DFT results

| compound | symmetry | functional | number of electrons in occupied 4d states per Pd atom | Pd 4d-band center vs. EF (occupied states) [eV] | number of electrons in occupied 4d states per Ag atom | Ag 4d-band center vs. EF (occupied states) [eV] | number of electrons in occupied 2p states per B atom | B 2p-band center vs. EF (occupied states) [eV] |
|---|---|---|---|---|---|---|---|---|
| Ag₂BPPd₆ | R3̄ | r²SCAN | 9.3 | -3.01 | 9.8 | -4.36 | 2.3 | -4.71 |